First-principles data

Crystal & Space group & Method & Volume-normalized absorption cross section of a small nanosphere in water (400–700 nm) [μm²/μm³] & Volume-normalized absorption cross section of a small nanosphere in water (700–1350 nm) [μm²/μm³] \\
\hline
SnPd$_{5}$Ca$_{2}$Ge$_{2}$ & P4/mbm, No. 127 & r²SCAN & 26 & 5.7 \\